Calculated properties

crystal & space group & case & theory & remark & result & experiment \\
\hline
BaSr2RuSb2O6 & P3m1 & - & OFR2 & doubtful: it includes the strain energy of another functional's geometry & mixing energy relative to Ba$_{3}$RuSb$_{2}$O$_{6}$ and Sr$_{3}$RuSb$_{2}$O$_{6}$ in the P$\bar{3}$m1 structure 1.537 meV atom⁻¹ & - \\
C11b Ti$_{2}$Pd & - & bismuth replacing palladium (BiPd), site fraction 1/9 & N12 & doubtful: it includes the strain energy of another functional's geometry & substitutional energy 1.38 eV & - \\
tetragonal TiMoAl$_{4}$ & I$\bar{4}$m2, no. 119 & neutral aluminum vacancy (VAl) (next to 8 Al and 4 Ti), calculated in a cell of 48 atoms & r²SCAN & - & near-Fermi-level density of states (DOS, window half-width ≈ 0.4 eV) 0.576 states/eV per atom & - \\
B11 TiAg & - & (101)-oriented surface, 13.5 Å slab & r2SCAN+SOC & doubtful: it includes the strain energy of another functional's geometry & surface formation energy 1.83 J m⁻² & - \\
RbScTe2 & R-3m & (11-20) surface, 4.3 Å film & TASK & - & calculated lowest direct bandgap 2.788 eV & - \\
A15 Mo & - & (001)-oriented surface, 3.1 Å slab & r²SCAN & - & surface formation energy 2.98 J m⁻² & Mo (Im-3m): mean surface energy 1.96 J/m² (solid-vapor, at the melting point) \\
tetragonal ordered Hf$_{0.25}$Zr$_{0.25}$Ti$_{1.5}$Mn & I4/mmm, no. 139 & - & HSE06 & - & near-Fermi-level density of states (DOS, window half-width ≈ 0.4 eV) 0.606 states/eV per atom; shear modulus (VRH average) 65.95 GPa; polycrystalline Young's modulus (Hill) 171.6 GPa; polycrystalline Poisson's ratio ν (Hill average) 0.301; polycrystalline longitudinal elastic wave velocity v$_{l}$ 5.761 km/s; transverse elastic wave velocity in the polycrystal 3.074 km/s & - \\
tetragonal Rb$_{2}$K$_{2}$OBr$_{2}$ & I4/mmm, no. 139 & - & MACE-MPA-0 (machine-learned potential) & - & C$_{44}$ 5.14 GPa; polycrystalline Poisson's ratio ν (Hill average) 0.279; polycrystalline longitudinal elastic wave velocity v$_{l}$ 2.903 km/s; transverse elastic wave velocity in the polycrystal 1.607 km/s; Debye temperature from elastic constants 163.8 K & - \\